DFT results

1. CaBC5 (space group Amm2): r²SCAN calculated density 2.43 g cm⁻³, decomposition energy (negative if stable) -5 meV per atom, atomization energy per atom 6.84 eV atom⁻¹, density of states at the Fermi level 0.21 per eV per atom
2. AgLi (space group #141): optB86b-vdW calculated density 5.99 g cm⁻³, decomposition energy (negative if stable) -15 meV per atom, density of states at the Fermi level 0.31 per eV per atom [lab value: AgLi (CsCl type, Pm-3m): density = 5.99 g/cm³]
3. Zr7B10N2 (space group P-6m2): r²SCAN calculated density 6.34 g cm⁻³, decomposition energy (negative if stable) 25 meV per atom, atomization energy per atom 7.08 eV atom⁻¹, density of states at the Fermi level 0.23 per eV per atom
4. AuBa3 (space group #63): r²SCAN calculated density 5.14 g cm⁻³
5. BaCu3Li6 (space group #191): r²SCAN calculated density 2.82 g cm⁻³, atomization energy per atom 2.34 eV atom⁻¹, density of states at the Fermi level 0.439 per eV per atom
6. Bi2Li2Sr (space group #129): r2SCAN+rVV10 calculated density 6.49 g cm⁻³, decomposition energy (negative if stable) 10 meV per atom, atomization energy per atom 2.82 eV atom⁻¹, density of states at the Fermi level 0.27 per eV per atom
7. CsSi4(SeH)3Se7 (space group P-1): r2SCAN+rVV10 calculated density 3.67 g cm⁻³, decomposition energy (negative if stable) 15 meV per atom, atomization energy per atom 3.50 eV atom⁻¹
8. In2S4Si (space group #23): r2SCAN+rVV10 calculated density 3.53 g cm⁻³, decomposition energy (negative if stable) 74 meV per atom, atomization energy per atom 3.86 eV atom⁻¹
9. HLaLi2O3 (space group #11): r²SCAN calculated density 3.99 g cm⁻³, decomposition energy (negative if stable) 41 meV per atom, atomization energy per atom 4.97 eV atom⁻¹
10. silver indium selenide (space group #166): r²SCAN calculated density 7.00 g cm⁻³, decomposition energy (negative if stable) 66 meV per atom, atomization energy per atom 3.05 eV atom⁻¹ [lab value: AgInSe2 (I-42d): cohesive energy = 3.122 eV per atom (mass spectrometry); AgInSe2 (chalcopyrite, I-42d): density = 5.81 g/cm³ (X-ray)]
11. RhBe3Zn2 (space group R3m), no spin: r²SCAN calculated density 6.86 g cm⁻³, atomization energy per atom 3.57 eV atom⁻¹, density of states at the Fermi level 0.273 per eV per atom
12. F3NaRa (space group #127): r2SCAN+rVV10 calculated density 6.51 g cm⁻³, decomposition energy (negative if stable) 23 meV per atom, atomization energy per atom 4.73 eV atom⁻¹
13. BiIrZr (space group #216): r²SCAN calculated density 12.23 g cm⁻³, decomposition energy (negative if stable) -140 meV per atom, atomization energy per atom 5.82 eV atom⁻¹
14. BeGaIr2 (space group #225): r²SCAN calculated density 15.48 g cm⁻³, decomposition energy (negative if stable) 10 meV per atom, atomization energy per atom 5.75 eV atom⁻¹, density of states at the Fermi level 0.19 per eV per atom
15. AuBaClTe (space group #129): r2SCAN+rVV10 calculated density 7.41 g cm⁻³, decomposition energy (negative if stable) 87 meV per atom, atomization energy per atom 4.06 eV atom⁻¹
16. chalcopyrite ZnSiAs2 (space group I-42d): r2SCAN+rVV10 calculated density 4.75 g cm⁻³, decomposition energy (negative if stable) -112 meV per atom, atomization energy per atom 3.42 eV atom⁻¹ [lab value: density = 4.72 g/cm³ (chalcopyrite, 298 K, X-ray)]
17. Cs3AgCl2 (space group P4/mmm): r²SCAN calculated density 4.21 g cm⁻³, decomposition energy (negative if stable) 46 meV per atom, atomization energy per atom 2.71 eV atom⁻¹
18. Cl2HfO (space group #11): r2SCAN+rVV10 calculated density 5.85 g cm⁻³, atomization energy per atom 5.79 eV atom⁻¹
19. H2LiPt (space group #123): r²SCAN calculated density 9.63 g cm⁻³, decomposition energy (negative if stable) 23 meV per atom, atomization energy per atom 3.41 eV atom⁻¹, density of states at the Fermi level 0.13 per eV per atom
20. Br2O2Pb3 (space group #62): r2SCAN+rVV10 calculated density 7.68 g cm⁻³, decomposition energy (negative if stable) -21 meV per atom, atomization energy per atom 3.83 eV atom⁻¹
21. LiIn3 (space group Pm-3m): r2SCAN+rVV10 calculated density 6.49 g cm⁻³, decomposition energy (negative if stable) 11 meV per atom, atomization energy per atom 2.58 eV atom⁻¹, density of states at the Fermi level 0.36 per eV per atom
22. Ba4Pd3Si2P3 (space group R3): r²SCAN calculated density 5.81 g cm⁻³, decomposition energy (negative if stable) 98 meV per atom, atomization energy per atom 4.25 eV atom⁻¹, density of states at the Fermi level 0.30 per eV per atom
23. PKU-5 (Al4B6O15): r²SCAN calculated density 2.80 g cm⁻³, decomposition energy (negative if stable) -7 meV per atom, atomization energy per atom 6.65 eV atom⁻¹
24. CsMgSb (space group P4/nmm): r2SCAN+rVV10 calculated density 4.33 g cm⁻³, decomposition energy (negative if stable) -102 meV per atom, atomization energy per atom 2.55 eV atom⁻¹
25. SrZnVO4(OH) (space group P212121): r2SCAN+rVV10 calculated density 4.48 g cm⁻³, decomposition energy (negative if stable) -40 meV per atom, atomization energy per atom 5.26 eV atom⁻¹
26. ErRu3C (space group Pm-3m): r²SCAN calculated density 11.49 g cm⁻³, decomposition energy (negative if stable) -27 meV per atom, density of states at the Fermi level 0.44 per eV per atom
27. Cl2HK4 (space group #166): r2SCAN+rVV10 calculated density 1.61 g cm⁻³, decomposition energy (negative if stable) 39 meV per atom, atomization energy per atom 2.59 eV atom⁻¹, density of states at the Fermi level 0.11 per eV per atom
28. AuCd6Ti (space group #129): r2SCAN+rVV10 calculated density 9.53 g cm⁻³, decomposition energy (negative if stable) 15 meV per atom, atomization energy per atom 2.19 eV atom⁻¹, density of states at the Fermi level 0.36 per eV per atom
29. Mo3Si3Ti2 (space group #1): r2SCAN+rVV10 calculated density 6.77 g cm⁻³, atomization energy per atom 5.91 eV atom⁻¹, density of states at the Fermi level 0.574 per eV per atom
30. O6SnTi2 (space group #12): r²SCAN calculated density 4.90 g cm⁻³, decomposition energy (negative if stable) 55 meV per atom, atomization energy per atom 6.08 eV atom⁻¹
31. AsCdK (space group #129): r2SCAN+rVV10 calculated density 4.65 g cm⁻³, decomposition energy (negative if stable) -116 meV per atom, atomization energy per atom 2.33 eV atom⁻¹
32. NaScSn (space group P4/nmm): r²SCAN calculated density 3.38 g cm⁻³, decomposition energy (negative if stable) 130 meV per atom, atomization energy per atom 3.17 eV atom⁻¹